Task: estimate the Boltzmann equation in r2SCAN+U, with Al's mass set to 52 result for AlCrO3 (R3c) (temperature: 600, mass of: Al, mass: 52.0) (remark: without scattering by spins).
Answer: κ_l,avg (600 K, BTE, r2SCAN+U, mass of one element modified) 12.74 W/m-K, κ_L along the highest-κ_L direction with one element's mass modified (BTE, r²SCAN+U, 600 K) 13.53 W/m-K, lattice thermal conductivity along the least conductive direction at 600 K (BTE, r2SCAN+U, atomic mass of one element modified) 12.35 W/m-K, r²SCAN+U Boltzmann-transport phonon thermal conductivity anisotropy factor (maximum/minimum) at 600 K with one element's atomic mass altered 1.10, directionally averaged lattice thermal conductivity of the isotopically pure crystal at 600 K from the Boltzmann transport equation using r²SCAN+U, with an altered atomic mass for one element 12.76 W/m-K and κ_lat(600 K) along the a axis from the BTE with r2SCAN+U force constants and mass substitution on one element 12.35 W/m-K

Task: estimate the Boltzmann equation in r2SCAN+U, with La's mass set to 52 result for LaCrO3 (Pnma) (temperature: 600, mass of: La, mass: 52.0) (remark: without scattering by spins).
Answer: κ_l,avg (600 K, BTE, r2SCAN+U, mass of one element modified) 3.92 W/m-K, κ_L along the highest-κ_L direction with one element's mass modified (BTE, r²SCAN+U, 600 K) 4.41 W/m-K, lattice thermal conductivity along the least conductive direction at 600 K (BTE, r2SCAN+U, atomic mass of one element modified) 3.36 W/m-K, r²SCAN+U Boltzmann-transport phonon thermal conductivity anisotropy factor (maximum/minimum) at 600 K with one element's atomic mass altered 1.31, directionally averaged lattice thermal conductivity of the isotopically pure crystal at 600 K from the Boltzmann transport equation using r²SCAN+U, with an altered atomic mass for one element 3.92 W/m-K and κ_lat(600 K) along the a axis from the BTE with r2SCAN+U force constants and mass substitution on one element 3.99 W/m-K